First-principles data

Al$_2$O$_3$-covered Al$_{0.25}$Ga$_{0.75}$N(0001), model's only N atom bonded to three Ga and one H in the Al0.25Ga0.75N in a stack
functional: PBEsol on HSE06 geometries
remark: atoms' shifts narrowly missed their lab check; one small model of the interface; the glass has partly ordered
initial-state N 1s binding-energy shift (relative to the mean line inside the Al0.25Ga0.75N): 0.54 eV